First-principles data

At the DFT-LDA level, a HPN₂(100) slab [P2₁2₁2₁] (7.0 Å film) shows an electron affinity of 4.07 eV.
At the HSE03 level, a SrTlO₂Br(010) slab [P2₁/m] (8.7 Å film) shows an electron affinity of 3.04 eV.
According to HSE06 hybrid DFT, the (101) surface of LaZnPO [P4/nmm] (3.6 Å film) has an electron affinity of 1.67 eV.
At the rVV10 level, an ultrathin sheet of SnGeSe₃ [P2₁/c] (1 layer) shows an electron affinity of 4.28 eV.
According to r2SCAN meta-GGA, a MgCd₄S₃Se₂(11-20) slab [R3m] (4.2 Å film) has an electron affinity of 3.58 eV.
At the HSE06 hybrid DFT level, the (11-20) surface of CsRhSe2 [P-3m1] (11.6 Å film) shows an electron affinity of 2.27 eV.
At the vdW-DF2 level, the (110) surface of Tl4InBr5 [I4/m] (22.0 Å film) shows an electron affinity of 3.19 eV.
At the r2SCAN meta-GGA level, the (110) surface of AgHS [Ama2] (4.3 Å film) shows an electron affinity of 2.45 eV.